Computed values

bare NiAl(110), surface Al atom (bonded to 6 Ni and 2 Al, and to O of the adsorbate; 0.2 Å above the adsorbate-free surface's top heavy atom; one of 2 alike) beside intact adsorbed MoO2Cl2, coverage 1.08 per nm²; PBEsol ΔSCF on r²SCAN+rVV10 geometries (remark: its lab check passed, but had no case like this; its calibration, in a metal, may not carry over); core-level Al 2p3/2 binding energy (from the Fermi level, calibrated to one measured line): 72.85 eV
amorphous Al2O3 with 7.2 F per nm², surface Al atom (bonded to 3 O and F, and to Cl of the adsorbate; 1.4 Å below the adsorbate-free surface's top heavy atom) beside intact adsorbed BCl3, coverage 0.90 per nm²; HSE06 ΔSCF on r²SCAN+rVV10 geometries (remark: its lab check passed, but had no case like this; one small patch, and a learned potential made the glass; the surface is metastable, as it has a lower form; partly dissociated, with a bond stretched by over 18%; its calibration, in a metal, may not carry over; at best metastable, as a reacted form is lower; a bond of the surface opens); core-level Al 2p3/2 binding energy (from the vacuum level of the adsorbate-free surface, calibrated to one measured line): 81.63 eV
clean AlN(101̄0), surface Al atom (bonded to 3 N, and to O of the adsorbate; 0.1 Å below the adsorbate-free surface's top heavy atom) beside intact adsorbed acetylacetone (enol), coverage 1.08 × 10¹⁴ cm⁻²; HSE06 ΔSCF on r²SCAN+rVV10 geometries (remark: its lab check passed, but had no case like this; its calibration, in a metal, may not carry over; at best metastable, as a reacted form is lower); core-level Al 2p3/2 binding energy (from the vacuum level of the adsorbate-free surface, calibrated to one measured line): 77.98 eV
clean RuAl(110), surface Al atom (bonded to 6 Ru and 4 Al, and to Ga of the adsorbate; 0.1 Å below the adsorbate-free surface's top heavy atom; one of 2 alike) beside reacted GaEt3 (split into C2H5Ga (on Al and Ru) and 2 × C2H5 (on Ru)), coverage 1.00 × 10¹⁴ cm⁻²; PBEsol ΔSCF on r²SCAN+rVV10 geometries (remark: its lab check passed, but had no case like this; its calibration, in a metal, may not carry over; other products may be lower); core-level Al 2p3/2 binding energy (from the Fermi level, calibrated to one measured line): 72.38 eV
amorphous SiO2 with 4.1 OH per nm², Al atom (bonded to 3 N, and to O of the surface) of intact adsorbed Al(NMe2)3, coverage 0.69 per nm²; r²SCAN ΔSCF on r²SCAN+rVV10 geometries (remark: its lab check passed, but had no case like this; one small patch, and a learned potential made the glass; the surface is metastable, as it has a lower form; its calibration, in a metal, may not carry over; at best metastable, as a reacted form is lower); core-level Al 2p3/2 binding energy (from the vacuum level of the adsorbate-free surface, calibrated to one measured line): 79.40 eV
bare (111)-oriented aluminum surface, surface Al atom (bonded to 9 Al; level with the surface's top heavy atom; one of 16 alike); RPBE ΔSCF on r²SCAN+rVV10 geometries (remark: its lab check passed, but had no case like this); core-level Al 2p3/2 binding energy (from the Fermi level, calibrated to one measured line): 72.62 eV; core-level Al 2p3/2 binding-energy shift (relative to the substrate's own line): -0.03 eV